Simulation summary

DFT (r2SCAN) predicts that the F_O defect in a-In-Ga-Zn-O with a cation ratio of In:Ga:Zn = 2:3:1 (net charge +1, twofold-coordinated fluoride, Ga–F = 1.92 Å, In–F = 2.31 Å) (remark: a learned potential made the glass) has a maximum harmonic wavenumber ν̃_max of the defect atoms, host held fixed of 417 cm-1 and a Bader charge on that F atom of -0.80 e.

DFT (r2SCAN) predicts that one N atom replacing one O atom in a-InGaZnO<sub>4</sub> cooled at a rate of 270 K ps⁻¹ (charge -1, as a nitride ion, with N bonded to Ga at 1.85 Å, Ga at 1.90 Å, Zn at 2.01 Å, In at 2.21 Å) (remark: a learned potential made the glass) has a maximum harmonic wavenumber ν̃_max of the defect atoms, host held fixed of 741 cm-1 and a Bader charge on that N atom of -1.60 e.

DFT (r2SCAN) gives F on O's site in amorphous In-Ga-Zn oxide (In:Ga:Zn = 1:4:1) (charge -1, as a fluoride ion, with two electrons trapped near it, with F bonded to Ga at 1.95 Å, Ga at 2.16 Å, In at 2.37 Å) (remark: a learned potential made the glass) a maximum harmonic wavenumber ν̃_max of the defect atoms, host held fixed of 385 cm-1 and a Bader charge on that F atom of -0.81 e.

DFT (r2SCAN) gives the F_O defect in a-In-Ga-Zn-O with a cation ratio of In:Ga:Zn = 3:2:1 (net charge +1, threefold-coordinated fluoride, F–In distance 2.15 Å, F–Zn distances 2.20 and 2.31 Å) (remark: a learned potential made the glass) a maximum harmonic wavenumber ν̃_max of the defect atoms, host held fixed of 372 cm-1 and a Bader charge on that F atom of -0.80 e.

DFT (r2SCAN) predicts that one water molecule incorporated either molecularly or dissociatively (two OH) in amorphous GaZnO of composition Ga:Zn = 1:2 (charge 0, as two hydroxyls, with O bonded to Ga at 1.86 Å, Ga at 1.88 Å, and O bonded to Zn at 2.01 Å, Zn at 2.06 Å, Zn at 2.07 Å) (remark: a learned potential made the glass) has a maximum harmonic wavenumber ν̃_max of the defect atoms, host held fixed of 2937 cm-1 and an average Bader charge of those O atoms of -1.31 e.

DFT (r2SCAN) predicts that (O<sub>2</sub>)_i in a-GaZnO (Ga:Zn = 2:1) (charge q = 0, triplet-state O<sub>2</sub>, no bonds from either O to metal cations) (remark: a learned potential made the glass) has a maximum harmonic wavenumber ν̃_max of the defect atoms, host held fixed of 1577 cm-1 and an average Bader charge of those O atoms of -0.04 e.

DFT (r2SCAN) gives the F_O defect in a-Ga-Zn-O (Ga/Zn = 5/1) (net charge +1, twofold-coordinated fluoride, Ga–F = 1.97 Å, Zn–F = 1.99 Å) (remark: a learned potential made the glass; it settled at another place or with other bonds) a maximum harmonic wavenumber ν̃_max of the defect atoms, host held fixed of 371 cm-1 and a Bader charge on that F atom of -0.78 e.